Simulation summary

- chalcopyrite CuGaS2: r2SCAN meta-GGA average partial charge on copper by Bader partitioning 0.53 e, average partial charge on gallium by Bader partitioning 1.30 e, average partial charge on sulfur by Bader partitioning -0.92 e
- monoclinic Pd5Pt5In2 [C2/m]: r2SCAN meta-GGA In 5p orbital occupancy per atom 2.0, centroid of the occupied In 5p PDOS (EF = 0) -4.08 eV
- monoclinic Na2LiCeBr6 [P21/c]: r2SCAN+U energy above the convex hull 34 meV/atom, density 3.82 g/cm³
- trigonal LiAgAt2 [P3m1]: r2SCAN+rVV10 electron effective mass in the ab plane 0.17 m_e, effective mass of electrons along the crystallographic c axis 0.20 m_e